r2SCAN+U run on Cs4NaNp3O12 (space group I4/mmm, no. 139) finished: number of electrons in occupied 2p states per O atom = 4.6, occupied O 2p band centre relative to the VBM = -2.00 eV
r²SCAN run on Cs2GeP4O13 (space group P-1, no. 2) finished: first-neighbor distance r(P–O) = 1.47 Å, first-neighbor distance r(Ge–O) = 1.87 Å, first-neighbor distance r(Cs–O) = 2.95 Å